Computed values

amorphous InGaZnO_x (In/Ga/Zn molar ratio 1/1/2), O atom (bonded to 2 Ga and 1 Zn; 2.60 Å from the defect) at interstitial H (charge -1; as H on metal; nearest metals Zn at 1.8 Å, In at 1.9 Å, Zn at 2.9 Å, Ga at 3.0 Å and Zn at 3.2 Å) by HSE06 on r2SCAN geometries (remark: such values missed their lab check; a learned potential made the glass; usually not the lowest form at this charge) → quadrupole coupling C_Q of ¹⁷O 5.71 MHz
amorphous InGaZnO_x (In/Ga/Zn molar ratio 1/1/4), O atom (bonded to 2 Ga and 2 Zn; to 2 Ga and 1 Zn without the defect; 3.07 Å from the defect) at an O vacancy holding one H (charge -1; as H on metal; the missing O was bonded to 1 In and 3 Zn; nearest metals Ga at 1.5 Å, In at 1.8 Å, Zn at 2.5 Å, Zn at 2.6 Å and Zn at 3.3 Å) by HSE06 on r2SCAN geometries (remark: such values missed their lab check; a learned potential made the glass; metals trap two of the electrons, and in HSE06 such forms are almost never as stable as charge +1) → quadrupole coupling C_Q of ¹⁷O -3.09 MHz
amorphous InGaZnO4 with a low mass density of 4.75 g cm⁻³, O atom (bonded to 1 In and 2 Ga at 1.81 to 2.07 Å), defect-free, quenched sample 4 by LAK on r2SCAN geometries (remark: such values missed their lab check; a learned potential made the glass) → quadrupole coupling C_Q of ¹⁷O 5.53 MHz
amorphous InGaZnO_x (In/Ga/Zn molar ratio 3/1/2), O atom (bonded to 2 In and 1 Ga at 1.85 to 2.17 Å), defect-free, quenched sample 4 by HSE06 on r2SCAN geometries (remark: such values missed their lab check; a learned potential made the glass) → quadrupole coupling C_Q of ¹⁷O 4.64 MHz
amorphous InGaZnO_x (In/Ga/Zn molar ratio 5/1/3), O atom (bonded to 2 In and 2 Ga at 1.86 to 2.20 Å), defect-free, quenched sample 3 by LAK on r2SCAN geometries (remark: such values missed their lab check; a learned potential made the glass; the sign means little, as η is near 1) → quadrupole coupling C_Q of ¹⁷O 2.30 MHz
amorphous In-Ga-Zn oxide (In:Ga:Zn = 2:1:1), O atom (bonded to 1 In, 1 Ga and 2 Zn; 2.96 Å from the defect) at an O vacancy holding one H (charge +1; as H on metal; the missing O was bonded to 1 In, 1 Ga and 1 Zn; nearest metals Zn at 1.7 Å, In at 2.1 Å, Ga at 2.5 Å, Ga at 3.0 Å and Zn at 3.6 Å) by r2SCAN (remark: such values missed their lab check; a learned potential made the glass; includes a lasting rearrangement of the glass) → quadrupole coupling C_Q of ¹⁷O -2.23 MHz, field-gradient asymmetry η 0.85
amorphous InGaZnO_x (In/Ga/Zn molar ratio 4/1/1), O atom (neighbours Ga at 1.93 Å (which has 5 O), In at 2.12 Å (6 O), In at 2.27 Å (6 O), In at 2.58 Å (6 O); 2.44 Å from the defect) at interstitial H (charge -1; as H on metal; nearest metals In at 1.9 Å, In at 2.2 Å, In at 2.5 Å, In at 2.6 Å and Zn at 3.2 Å) by r2SCAN (remark: such values missed their lab check; a learned potential made the glass; usually not the lowest form at this charge; includes a lasting rearrangement of the glass) → quadrupole coupling C_Q of ¹⁷O -2.34 MHz, field-gradient asymmetry η 0.40
non-crystalline In-Zn oxide of metal composition In:Zn = 2:1, O atom (bonded to 3 In and 1 Zn; 3.24 Å from the defect) at interstitial H (charge -1; as a hydroxyl; nearest metals In at 2.6 Å, Zn at 2.7 Å, In at 2.7 Å, In at 2.7 Å and Zn at 2.8 Å) by HSE06 on r2SCAN geometries (remark: such values missed their lab check; a learned potential made the glass; it may ionize in a larger cell; metals trap two of the electrons, and in HSE06 such forms are almost never as stable as charge +1) → quadrupole coupling C_Q of ¹⁷O -3.47 MHz